DFT results

the RPA on parting layers (on PBEsol's orbitals, with r2SCAN+D4's spacing and relaxation) gives silicon monoarsenide (P-3m1, trigonal) an exfoliation energy by the RPA of 15.8 meV/Å².

r²SCAN predicts that Ba3Al3N5 (P-1) has an elongation of the equilibrium shape of 1.04, a flatness of the equilibrium shape of 1.88, a share of the equilibrium shape on its main form of face of 28 %, a mean surface energy of the equilibrium shape of 0.75 J/m², a formation energy of a 5 nm particle of -1.065 eV per atom and a sphericity of the equilibrium shape of 0.84.

r²SCAN predicts that the (01-13) surface of MnCl2 (P-3m1) has a surface energy of 0.15 J/m².

r²SCAN gives LiCoN (Pmma) a formation energy of -0.18 eV per atom.